DFT results

| Compound | Space group | System | Method | Remark | Result |
|---|---|---|---|---|---|
| α-quartz silicon(IV) oxide | - | Si-site Pd (Pd_Si), total magnetic moment 1 μB for q = -1 and 0 μB for q = -2, metastable configuration at q = -2 | HISS | a lower electronic state was found; a lower state was found; such values missed their lab check | structural relaxation energy of the q = -1 state from the atomic positions of the q = -2 state 1.27 eV; structural relaxation energy of the q = -2 state from the atomic positions of the q = -1 state 1.38 eV |
| β-Si₃N₄(0001) with 6.0 × 10¹⁴ cm⁻² OH and 6.0 × 10¹⁴ cm⁻² NH | - | full inhibitor layer of (dimethylamino)trimethylsilane (bound by SiMe3(NMe2) + H* → SiC3H9* + C2H7N), 1.50 nm² surface unit cell, packing density 2.0 molecules/nm² | optB88-vdW//r2SCAN+rVV10 | r2SCAN+rVV10 missed its lab check on layers' densities and losses; the slab has a lower form | total reaction energy of the layer divided by its number of molecules -1.14 eV; reaction energy of putting back the most weakly held molecule -1.32 eV |
| gas-phase dissociation Sn(tBu)(NMe2)3⁺ → Sn(tBu)(NMe2)2⁺ + NMe2 | - | - | ωB97M-V//ωB97X-D3(BJ) | not checked against measurements | ΔE_diss(0 K) 1.54 eV |
| MoO₂Cl₂ on the 2×1 Si(100) surface, each dimer half OH- and half H-terminated, with the OH ends all on one side of the row | - | coverage 0.85 per nm², reacted: 1 of its O on 1 Si, its Mo on 1 Si, inserted into a surface bond, and in the surface 1 Si-Si bond opened | ωB97M-V//r2SCAN+rVV10 | not checked against measurements; other products may be lower | reactive adsorption energy from the gas (negative if exothermic) -1.52 eV |
| AlP | F-43m | perfect 60° dislocation, Burgers vector 1/2⟨110⟩, line along ⟨110⟩, glide plane (111), core structure: glide set, with a 5/7 ring and a single period, dipole array with cores 19 Å apart | dielectric-dependent r2SCAN hybrid on r2SCAN geometries | the same calculation in HSE06 missed its lab check | HOMO position above bulk E_v, both cores considered, bulk bandgap 2.58 eV 0.68 eV; lowest unoccupied state above the bulk valence band maximum, over both dislocation cores, for a bulk band gap of 2.58 eV 2.12 eV |
| otherwise H-covered Al0.25Ga0.75N(0001) | - | reaction CH3* + H* → CH4(g) (recombinative desorption) at two neighbouring top atoms (Ga-CH3 and Ga-H), H on three top atoms in four, 1.04 nm² cell | r2SCAN+rVV10 | one random arrangement of the alloy | transition-state interatomic distance of the C–H bond made in the reaction 1.35 Å; TS bond length of the Ga–C bond that is cleaved 2.18 Å; TS bond length of the Ga–H bond that is cleaved 1.96 Å; lower bound on the imaginary frequency of the transition state 1050 cm⁻¹ |
| oxygen vacancy (V_O) close to the interface between amorphous HfO₂ and amorphous InGaZnO₄ | - | z = 4.4 Å into a-HfO₂ (z = 0 at interface 2), bonding neighbors: 3 Hf, E_F = 0 at the a-InGaZnO₄ VBM, O₂ molecules as chemical potential reference | r²SCAN | one site in one model; not converged with the cell's size; a lower structure may be missing; not checked against measurements | defect formation energy in charge state +2 -0.07 eV |
| wurtzite AlN | P63mc | Zr on Al's site, in its lowest form at each charge | HSE06 | not checked against measurements | (0/-1) charge transition level above the VBM at -1.5% hydrostatic volume change 5.250 eV; (0/-1) charge transition level above the VBM at +1.5% hydrostatic volume change 5.195 eV; defect level E(0/-1) − E_v, (001) biaxial strain of -2% 5.460 eV; defect level E(0/-1) − E_v, (001) biaxial strain of +2% 4.982 eV; ε(0/-1) − E_VBM for the lowest-energy orientation under [100] uniaxial stress at -1% strain 5.288 eV; ε(0/-1) − E_VBM for the lowest-energy orientation under [100] uniaxial stress at +1% strain 5.199 eV |